DFT results

Li2PbZnS4 in I-4
functional: HSE06
calculated VBM–CBM gap: 2.18 eV

HfSb2 in P4/nmm
functional: r²SCAN+rVV10
calculated VBM–CBM gap: 0.00 eV